Simulation summary

r²SCAN+rVV10 predicts that the band of the bend of OH bonded to Si (mixed with the rock of CH3 bonded to N; antisymmetric N-C stretch of CH3 bonded to N; the higher in wavenumber of 2 such; one mode per cell) at the reacting site after the step O-SiMe3* + ZrCp(NMe2)3 → O-Zr(C5H5)(NMe2)2* + SiMe3(NMe2) (earlier: SiMe3(NMe2) binds at O-H and loses NMe2 as HNMe2) on (101)-oriented alpha-cristobalite SiO2 with 4.9 Q3 Si-OH surface sites per nm² (computational cell 1.6 nm² in area) (remark: not checked against measurements; the product may have lower forms) has a per-cell infrared absorption intensity for light polarized normal to the surface of 56 km/mol.